Computed values

PbHgTe2 (R3m), sheet, 1 layer
functional: PW91
remark: doubtful
EA: 4.67 eV

hafnium(IV) oxide (HfO₂) (No. 137), (100) face, 7.1 Å film
functional: optB88-vdW
EA: 2.47 eV
expt.: HfO2 (phase not stated): electron affinity 2.7 eV

HgZnTe2 (R3m), (11-20) surface, 8.9 Å film
functional: PW91
EA: 3.96 eV

LiGaO2 (Pna21), (010) surface, 9.6 Å film
functional: SCAN
EA: 3.51 eV

BaNaP(101̄0) surface (No. 189), 6.8 Å film
functional: PBE
EA: 2.06 eV

HgPb₃SeTe₃(010) surface (No. 38), 18.2 Å film
functional: rSCAN
EA: 4.17 eV

cubic cadmium difluoride(111) surface, 9.3 Å film
functional: rVV10
EA: 5.33 eV
expt.: CdF2 (fluorite, Fm-3m): electron affinity 4 eV (single crystal, photoemission yield)

chromium thiobromide (CrSBr) (No. 59), 2D sheet, 1 layer
functional: HSE03
EA: 5.17 eV